| Compound | Symmetry | System | Method | Remark | Result |
|---|---|---|---|---|---|
| gas-phase reaction ZrCp2(OtBu)2 → ZrCp2(OtBu) + OtBu | - | - | ωB97M(2)//PBE0-D3(BJ) | not checked against measurements | bond dissociation enthalpy at 298 K 404.0 kJ/mol |
| gas-phase ion-pair formation e⁻ + Co(EtCp)H → Co(EtCp)⁺ + H⁻ + e⁻ | - | - | ωB97M-V//ωB97X-D3(BJ) | not checked against measurements | thermochemical threshold energy at 0 K 8.76 eV |
| gas-phase dissociative electron attachment e⁻ + GaMe2(acac) → GaMe(acac) + CH3⁻ | - | acac: acetylacetonato | B2GP-PLYP-D3(BJ)//ωB97X-D3(BJ) | not checked against measurements | thermochemical threshold energy at 0 K 3.39 eV |
| gas-phase dissociative electron attachment e⁻ + TeEtF → TeF⁻ + C2H5 | - | - | CCSD(T)//ωB97X-D3(BJ) | not checked against measurements | thermochemical threshold energy at 0 K 0.11 eV |
| amorphous Al2O3 surface bearing 7.2 OH groups per nm² | - | reaction [C2H2N3]* + Mo(CO)6 → [C2H2N3]Mo(CO)5* + CO at a full inhibitor layer of 1,2,4-triazole (bound by triazole + OH* → C2H2N3* + H2O; 2.7 per nm²), 1.11 nm² cell | ωB97M-V//r2SCAN+rVV10 | not checked against measurements; one patch of a glass that a learned potential made; the slab has a lower form | reaction energy (from the separated reactants to the adsorbed products) 0.07 eV; reaction energy (from the separated reactants to the separated products) 0.28 eV |
| amorphous 1:1:2 indium-gallium-zinc oxide | - | O atom (bonded to 1 In, 1 Ga and 1 Zn at 1.82 to 2.11 Å), defect-free, quenched sample 5 | r2SCAN | such values missed their lab check; a learned potential made the glass | quadrupole coupling C_Q of ¹⁷O 4.50 MHz; field-gradient asymmetry η 0.12 |
| In-Zn-O in the amorphous phase (In:Zn at. ratio 1:5) | - | O atom (bonded to 2 In and 2 Zn; 3.08 Å from the defect) at interstitial H (charge -1; as H on metal; nearest metals Zn at 1.7 Å, Zn at 1.7 Å, In at 2.7 Å, In at 3.0 Å and Zn at 3.0 Å) | LAK on r2SCAN geometries | such values missed their lab check; a learned potential made the glass; usually not the lowest form at this charge | quadrupole coupling C_Q of ¹⁷O 3.42 MHz |
| insertion reaction SiH2Cl2 + SiCl2 → SiH2ClSiCl3 in the gas phase | - | - | ωB97X-D3(BJ) | - | reaction entropy at 298 K and 1 bar -163.1 J/(mol K); zero-point contribution to the reaction enthalpy 4.7 kJ/mol |
| sublimation 2 Al(C7H18N2)H3(s) → Al2C14H42N4(g) (C7H18N2 has SMILES CN(C)CCCN(C)C) | - | chain structure, space group Pbca, 8 formula units per primitive cell | PBE0-D4//rev-vdW-DF2 | the same calculation in rev-vdW-DF2 missed its lab check on differences between like compounds | static sublimation energy (no vibrations) 148.4 kJ/mol; sublimation enthalpy at 298 K (estimated as the static energy minus 2RT) 143.4 kJ/mol |
| MgO | Fm-3m | C on O's site next to a vacancy of O, in the lowest form on its migration path | HSE06 | the supercell may bias an open shell's anisotropy; not checked against measurements | lowest principal value of the elastic dipole (positive if it expands the crystal) (charge 0) 7.8 eV; middle principal value of the elastic dipole (positive if it expands the crystal) (charge 0) 8.3 eV; highest principal value of the elastic dipole (positive if it expands the crystal) (charge 0) 14.4 eV |
| clean (111) surface of copper | - | reaction C2F3O2* → CF3* + CO2 at a full inhibitor layer of CF3COOH (bound by CF3COOH → C2O2F3* + ½ H2; 6.1 per nm²), 1.48 nm² cell | transition-state theory on optB88-vdW//r2SCAN+rVV10 | r2SCAN+rVV10 missed its lab check on layers' densities and losses; other bonds change too; with estimated vibrations | Arrhenius activation energy of the forward reaction (250 °C) 2.65 eV; log10 of the rate constant of the forward reaction in s⁻¹ (250 °C) -12.4; log10 of the reverse rate constant in s⁻¹ (250 °C) 7.1 |
| Br-for-S substitution in a freestanding 2H-phase WS2 monolayer | - | - | r2SCAN+rVV10 | not checked against measurements | formation energy when neutral (from solid Br and α-S) 2.24 eV |
| cubic Sc2O3 | Ia-3 | hydrogen on the oxygen site | HSE06 | this method missed its lab check on levels | emission width at 300 K (hole capture at charge 0) 0.64 eV |
| amorphous SiO2 surface bearing 4.1 OH groups per nm² | - | reaction [C5H13O2Si]* + Ru(tmm)(CO)3 → [C5H13O2Si]Ru(tmm)(CO)2* + CO (Ru(tmm)(CO)3 = tricarbonyl(trimethylenemethane)ruthenium) at a full inhibitor layer of trimethoxy(propyl)silane (bound by Si(nPr)(OMe)3 + H* → SiC5H13O2* + CH4O; 2.8 per nm²), 1.45 nm² cell, gas at 10 Pa | transition-state theory on r2SCAN+rVV10 | not checked against measurements; one patch of a glass that a learned potential made; the separated products may be too high; the slab has a lower form; with estimated vibrations | Arrhenius activation energy of desorption of the gaseous product (250 °C) 0.22 eV; log10 of the prefactor of desorption of the gaseous product in s⁻¹ (250 °C) 13.4; log10 of the rate constant of desorption of the gaseous product in s⁻¹ (250 °C) 11.3 |
| Al(C2H5)3 surface species on an Al3Ta(110) slab with aluminum termination | - | - | r2SCAN+rVV10//rev-vdW-DF2 | the same calculation in rev-vdW-DF2 missed its lab check; some starts fell apart, so it may be short-lived | adsorption energy (negative if bound) -1.61 eV; formation energy (against Al(s), CH4(g) and H2(g)) 3.27 eV |
| amorphous MoO3 with 4.1 OH per nm² (a model of molybdenum's native oxide) | - | reaction O-H* + HfCpCl3 → O-HfCl3* + CpH (HfCpCl3 = trichloro(cyclopentadienyl)hafnium), 1.46 nm² cell | r2SCAN+rVV10 | one patch of a glass that a learned potential made | length of the new Hf-O bond in the product 1.98 Å |
| SrPd2P2 | I4/mmm | r2SCAN structure | r2SCAN with spin–orbit coupling | - | mean Fermi velocity 6.80 ×10⁵ m/s |
| monoclinic HfO2 | P21/c | Ta on Hf's site, in its lowest form at each charge | DD-r2SCAN | not checked against measurements | relaxation volume (charge +1, Fermi level at the valence band top) -4.5 Å³; relaxation volume (charge +1, Fermi level at the conduction band bottom) -3.2 Å³; slope of the formation energy with tensile biaxial strain in the (001) plane (charge +1, Fermi level at the valence band top) 98 meV/%; slope of the formation energy with tensile strain under uniaxial stress along [100] (charge +1, Fermi level at the valence band top) 65 meV/% |
| gas-phase reaction BH2(OSiMe3) → BH + SiMe3(OH) | - | - | transition-state theory on CCSD(T)//PBE0-D3(BJ) | not checked against measurements; the saddle lies below the separated products | log10 of the high-pressure rate constant in s⁻¹ (200 °C) -36.5; log10 of the high-pressure rate constant in s⁻¹ (300 °C) -27.7; log10 of the high-pressure rate constant in s⁻¹ (400 °C) -21.5 |
| the gas-phase reaction Cu(hfac)(PH3) → Cu(hfac) + PH3 | - | hfac: hexafluoroacetylacetonato | a collision-limit estimate on ωB97M(2)//PBE0-D3(BJ) | not checked against measurements | log10 of an upper bound on the high-pressure rate constant in s⁻¹ (200 °C) -1.4; log10 of an upper bound on the high-pressure rate constant in s⁻¹ (300 °C) 1.8; log10 of an upper bound on the high-pressure rate constant in s⁻¹ (400 °C) 4.0 |
| Si | - | defect pair of an interstitial chromium atom and a substitutional aluminum dopant, charge 0, spin 5/2, about C3v symmetry, nucleus: Si with 4 Si at 2.35 to 2.36 Å, 4.5 Å from the atom with the most spin, mean of 6 alike | PBEsol on HSE06 geometries | - | net spin on the atom (in its Voronoi cell) 0.012 electrons |
| Gd in place of Hf at the 180° domain wall on (100) in polar orthorhombic (Pca21) HfO2 | - | with the tetragonal pattern kept and the polar layers in register, charge -1, defect at (0, 0, 0) of the non-polar parent's cell, one defect per 51 Å² of wall | r2SCAN on r2SCAN+rVV10 geometries | not checked against measurements; uncorrected for its images' field, which can attract the wall | size of its energy difference between the two domains 0.005 eV |
| substitutional P on one S site with an adjacent S vacancy on the opposite side of free-standing monolayer 2H-MoS2 | - | - | dielectric-dependent range-separated hybrid r2SCAN | - | highest stable charge 1 e; lowest stable charge -1 e |
| single interstitial Al atom in a-ZnSnO3 | - | charge +3, Fermi level at mid-gap, mean over cells' lowest sites | HSE06 on r2SCAN geometries | not checked against measurements; a learned potential made the glass | solution energy (against a free Al atom) -10.68 eV |